Simulation summary

Crystal; Symmetry; System; Functional; Remark; Result
a single Au adatom on Al(111) under 1.5% of biaxial tension; -; -; r2SCAN+rVV10; not checked against measurements; "hopping diffusion barrier in the easiest direction 0.130 eV; barrier for exchange with a surface atom 0.538 eV"
GaN; -; B_Ga-In_Ga complex, charge +1, spin 1/2, about C1 symmetry, nucleus: N with 3 Ga at 1.93 Å, with the most spin; HSE06 hybrid DFT; -; "isotropic ¹⁴N hyperfine coupling a 31.5 MHz; axial ¹⁴N hyperfine coupling b (A∥ = a + 2b) 37.5 MHz; quadrupole coupling eQVzz/h of ¹⁴N 4.55 MHz; field-gradient asymmetry η 0.01; net spin on the atom (in its Voronoi cell) 0.819 electrons; net s spin on the atom (in its PAW sphere) 0.022 electrons"
bare amorphous Al2O3; -; etch step ClF3(g) → ClF2 (on 1 Al and 1 O) + F (on 1 Al) (ClF3 breaking its Cl-F bond), 1.11 nm² cell; r2SCAN+rVV10; "not checked against measurements; no saddle was found; one patch of a glass that a learned potential made; the barrier from the intact adsorbed state is unknown"; activation barrier (from the start of the path) 0.00 eV
alpha-quartz SiO2; P3221; Al on Si's site next to interstitial Na, in its lowest form at each charge; DD-r2SCAN; not checked against measurements; "relaxation volume (charge 0) 25.8 Å³; slope of the formation energy with tensile biaxial strain in the (001) plane (charge 0) -135 meV/%; slope of the formation energy with tensile strain under uniaxial stress along [100] (charge 0, minimum over orientations) -85 meV/%; slope of the formation energy with tensile strain under uniaxial stress along [100] (charge 0, maximum over orientations) -40 meV/%"